First-principles data

According to DFT-r2SCAN, Hf₂TiS₆ in P3̄m1, trigonal has an electron effective mass of 0.80 electron masses.
According to PBE+D3(BJ), Se3Cl2 in P21/c (+2.4% uniaxial strain along [100]) (remark: doubtful) has an electron effective mass of 1.05 electron masses.
At the PW91 level, a two-dimensional (2D) nanosheet of LiSbBr₄ shows an electron effective mass of 0.39 electron masses.
According to DFT-PBE, SnSi₅Ge₆ in Pm, monoclinic (-1.6% strain applied along the [100] axis) (remark: doubtful: the gap is so narrow that the bands may be inverted) has an electron effective mass of 0.14 electron masses.
According to DFT (LDA), ordered Mo₀.₅W₀.₅Te₂ in P6̄m2, hexagonal has an electron effective mass of 0.46 electron masses.
According to DFT-PBEsol, ScInO₃ in R3̄c, rhombohedral has an electron effective mass of 0.34 electron masses.
At the DFT-PBEsol level, BaHfTi₂O₇ in Imma, orthorhombic (under 8 GPa pressure) shows an electron effective mass of 0.93 electron masses.
According to PBE+D3(BJ), ZrSnS2Se2 in P3m1 has an electron effective mass of 0.43 electron masses.
According to LDA (VWN), ScTaO4 in P-4m2 (remark: doubtful) has an electron effective mass of 0.64 electron masses.
According to DFT (LDA), H₂SO₄ in P2₁2₁2₁, orthorhombic has an electron effective mass of 0.52 electron masses.
According to DFT (LDA), Na3AlP2 in C2/c (-4.5% biaxial strain in the (001) plane, other dimensions held) has an electron effective mass of 0.48 electron masses.
According to DFT-PBE, YSc2InN4 in Cmme has an electron effective mass of 0.28 electron masses.